CsLaGeI6 (space group P312, #149) by r2SCAN+rVV10 -> band center ε_4s − E_VBM of occupied Ge states -6.10 eV, Ge 4p orbital occupancy per atom 1.8, I 5p orbital occupancy per atom 5.3, band center ε_5p − E_VBM of occupied I states -1.37 eV
Ca3SnTe4 (space group P4/mmm, #123) by r2SCAN+rVV10 -> band center ε_5p − E_VBM of occupied Te states -2.57 eV
RbNbBr3Cl3 (space group R3m) by r2SCAN+rVV10 -> band center ε_3p − E_VBM of occupied Cl states -2.25 eV
LuSeAt (space group Pmmn) by r2SCAN+rVV10 -> band center ε_6p − E_VBM of occupied At states -1.59 eV
Cs2SnSe4 (space group C2/m, #12) by r2SCAN+rVV10 -> band center ε_4p − E_VBM of occupied Se states -1.92 eV
K4Pu3SbTe8 (space group R-3m, #166) by r2SCAN+rVV10 -> band center ε_5s − E_VBM of occupied Sb states -8.43 eV, Sb 5p orbital occupancy per atom 2.5, Te 5s orbital occupancy per atom 1.7, band center ε_5s − E_VBM of occupied Te states -10.32 eV, Te 5p orbital occupancy per atom 4.6, band center ε_5p − E_VBM of occupied Te states -1.82 eV
K2TlInBr6 (space group R3, #146) by r2SCAN+rVV10 -> band center ε_5s − E_VBM of occupied In states -5.91 eV, In 5p orbital occupancy per atom 1.5, Br 4p orbital occupancy per atom 5.5, band center ε_4p − E_VBM of occupied Br states -1.57 eV
Tl2HgSn3Br8 (space group R3m, #160) by r2SCAN+rVV10 -> band center ε_5s − E_VBM of occupied Sn states -5.31 eV, Sn 5p orbital occupancy per atom 1.5, Br 4p orbital occupancy per atom 5.4, band center ε_4p − E_VBM of occupied Br states -2.62 eV
KCuHfS3 (space group Cmcm, #63) by r2SCAN -> band center ε_3p − E_VBM of occupied S states -3.45 eV
Pd3P2Se6S2 (space group P-3m1, #164) by r2SCAN+rVV10 -> band center ε_3p − E_VBM of occupied S states -2.26 eV
AuAl5Te8 (space group P-42m, #111) by r2SCAN+rVV10 -> band center ε_5p − E_VBM of occupied Te states -3.18 eV
K4La3BiS8 (space group R-3m) by r2SCAN+rVV10 -> band center ε_6s − E_VBM of occupied Bi states -9.31 eV, Bi 6p orbital occupancy per atom 2.1, S 3p orbital occupancy per atom 4.9, band center ε_3p − E_VBM of occupied S states -1.15 eV
RbAuPaTe3 (space group Cmcm, #63) by r2SCAN+rVV10 -> band center ε_5f − E_VBM of occupied Pa states -0.70 eV, Te 5s orbital occupancy per atom 1.7, band center ε_5s − E_VBM of occupied Te states -11.29 eV, Te 5p orbital occupancy per atom 4.5, band center ε_5p − E_VBM of occupied Te states -2.76 eV
Ho2GeI2 (space group R-3m, #166) by r2SCAN+rVV10 -> band center ε_5p − E_VBM of occupied I states -3.56 eV
BaBeNpS4 (space group P21/m, #11) by r2SCAN -> band center ε_3p − E_VBM of occupied S states -2.46 eV
KTlAgCl6 (space group C2, #5) by r2SCAN+rVV10 -> band center ε_4d − E_VBM of occupied Ag states -3.10 eV, Cl 3p orbital occupancy per atom 5.5, band center ε_3p − E_VBM of occupied Cl states -1.93 eV
Sc2S2ICl (space group Pmm2, #25) by r2SCAN+rVV10 -> band center ε_3p − E_VBM of occupied Cl states -3.15 eV
BaTe3S6 (space group Cmc21, #36) by r2SCAN+rVV10 -> band center ε_3p − E_VBM of occupied S states -3.05 eV
CsGdSeS (space group P63mc, #186) by r2SCAN+rVV10 -> band center ε_4p − E_VBM of occupied Se states -1.17 eV, S 3p orbital occupancy per atom 4.9, band center ε_3p − E_VBM of occupied S states -1.61 eV
K3Pu3TeS8 (space group R-3m, #166) by r2SCAN+rVV10 -> band center ε_5s − E_VBM of occupied Te states -11.71 eV, Te 5p orbital occupancy per atom 2.9, S 3p orbital occupancy per atom 4.7, band center ε_3p − E_VBM of occupied S states -2.95 eV
Bi5Al3Cl12 (space group R-3c, #167) by r2SCAN+rVV10 -> band center ε_3p − E_VBM of occupied Cl states -2.46 eV
Ag2Ge3Br8 (space group C2/m, #12) by r2SCAN+rVV10 -> band center ε_4p − E_VBM of occupied Br states -2.86 eV
Cs2PaCl6 (space group Fm-3m, #225) by r2SCAN+rVV10 -> band center ε_3p − E_VBM of occupied Cl states -4.15 eV
Cu2MgSn3S8 (space group R-3m, #166) by r2SCAN -> band center ε_3p − E_VBM of occupied S states -3.00 eV
TcC4H6S4 (space group C2/m, #12) by r2SCAN+rVV10 -> band center ε_3p − E_VBM of occupied S states -3.30 eV
K2Cr2PuS6 (space group C2/m, #12) by r2SCAN -> band center ε_5f − E_VBM of occupied Pu states -1.06 eV, S 3p orbital occupancy per atom 4.7, band center ε_3p − E_VBM of occupied S states -2.61 eV
CsSb4Cl13 (space group I-4, #82) by r2SCAN+rVV10 -> band center ε_3p − E_VBM of occupied Cl states -1.66 eV
CsSnSe3 (space group P-1, #2) by r2SCAN+rVV10 -> band center ε_4p − E_VBM of occupied Se states -1.86 eV
Cs3Rb2NpS6 (space group C2/m, #12) by r2SCAN+rVV10 -> band center ε_5f − E_VBM of occupied Np states -1.09 eV, S 3p orbital occupancy per atom 4.7, band center ε_3p − E_VBM of occupied S states -1.29 eV
KZnPuSe3 (space group Cmcm, #63) by r2SCAN+rVV10 -> band center ε_5f − E_VBM of occupied Pu states -0.72 eV, Se 4p orbital occupancy per atom 4.8, band center ε_4p − E_VBM of occupied Se states -2.74 eV
Cs2CaPaSe4 (space group P2/m, #10) by r2SCAN+rVV10 -> band center ε_4p − E_VBM of occupied Se states -2.75 eV
NaTl2RhCl6 (space group Fm-3m, #225) by r2SCAN+rVV10 -> band center ε_3p − E_VBM of occupied Cl states -2.43 eV